* α-PbO2-type GeO₂ in Pbcn, (010) surface plane, 5.4 Å film: WC VBM depth below vacuum 7.57 eV
* Sb2Se2Te, neutral Se-on-Te antisite in a sheet, 35-atom cell: hybrid DFT (HSE06) theoretical largest gap near EF 1.087 eV, theoretical E_gap (HOMO-LUMO) 1.087 eV
* Ta₂HfSi₆, (001)-oriented slab, about 13 Å thick ({0001} on the underlying hexagonal axes), with Pt for the outermost Si: DFT-PBEsol E_vac − EF 4.93 eV
* ordered Si₀.₅Ge₀.₃Sn₀.₂ in R3m, Si-site Mn (Mn_Si) (site 2 of 5), 6.67% Mn: DFT-PBEsol density of states within about 0.4 eV of the Fermi energy 0.155 states/eV per atom, spin polarization near EF 36.63 %, total spin magnetic moment of the cell 3.473 μ_B, largest local magnetic moment (spin contribution) 3.452 μ_B
* Fe₂BaS₃ in Cmcm, (110) surface plane, 6.8 Å film: DFT-PBE (remark: doubtful) E_vac − EF 3.42 eV
* NiCoTi₂Si₂ in Pmn2₁: PET-OMat-S (machine-learned potential) shear modulus (VRH average) 91.92 GPa, aggregate Young's modulus Y (VRH) 233.5 GPa, Poisson's ratio (Voigt–Reuss–Hill average) 0.270
* ordered Ba₀.₅Sr₀.₅TaO₃ in P4/mmm, neutral O vacancy (V_O) (site 3 of 3), 30-atom cell, from the pure elements: SevenNet-l3i5 (machine-learned potential) formation energy 6.08 eV
* AlTi₃N₄ in P4̄3m: DFT (r2SCAN) density of states within about 0.4 eV of the Fermi energy 0.480 states/eV per atom
* γ-GaSe in R3m, neutral Ga vacancy (V_Ga) (site 2 of 2), 28-atom cell, Se-rich: PBE+D3 (remark: doubtful: it includes the strain energy of another functional's geometry) formation energy 1.61 eV
* Al₃Ga₃N₅P in P3m1, neutral N vacancy (V_N) (site 5 of 5), 36-atom cell, from the pure elements: DFT (LDA) formation energy 3.86 eV
* Pt, (001) film, about 10 Å thick: DFT (r2SCAN) E_vac − EF 5.69 eV
* ordered In₀.₅Al₀.₅P₀.₇₅As₀.₂₅ in Cm: PET-OMat-S (machine-learned potential) ΔEf -0.40 eV per atom